Calculated properties

Ru2IrO6, film, in (0001) orientation,, ~8 Å thick ({111} of the parent cubic lattice), outermost O replaced by Se; PBEsol; DOS within ~0.2 eV of EF: 0.605 states/eV per atom; spin polarization around the Fermi energy: -39.56 %; largest single-site spin moment (m_max): 1.026 μB
Sc4RhPd3(110) surface (P4/mmm, #123), 9.1 Å thick; PBEsol; DOS within ~0.2 eV of EF: 0.596 states/eV per atom
Au5Cu(10-10) surface (P-62m, #189), 17.0 Å thick; HSEsol; DOS within ~0.2 eV of EF: 0.239 states/eV per atom
Ti2In5(100) surface (P4/mbm, #127), 9.9 Å thick; v2-sregTM; DOS within ~0.2 eV of EF: 0.949 states/eV per atom
Ti6RuFe(100) surface (I4/mmm, #139), 10.6 Å thick; HSE06; DOS within ~0.2 eV of EF: 0.759 states/eV per atom
WCo(10-10) surface (R-3m, #166), 3.9 Å thick; PBEsol; DOS within ~0.2 eV of EF: 1.179 states/eV per atom; spin polarization around the Fermi energy: -13.91 %; largest single-site spin moment (m_max): 0.937 μB
BaSrIrGa(11-20) surface (R3m, #160), 4.3 Å thick; HSE06 (remark: doubtful); DOS within ~0.2 eV of EF: 0.559 states/eV per atom
Ti4TaAl5 (P4/mmm, #123); r2SCAN+SOC; DOS within ~0.2 eV of EF: 0.714 states/eV per atom